First-principles data

r²SCAN+rVV10 gives a (010)-oriented β-NaFeO2-type GaLiSe2 surface a surface energy of 0.51 J/m^2.
r2SCAN gives a (102)-oriented CCr2Si2Th surface (P4/mmm, No. 123) a vacuum work function of 3.80 eV.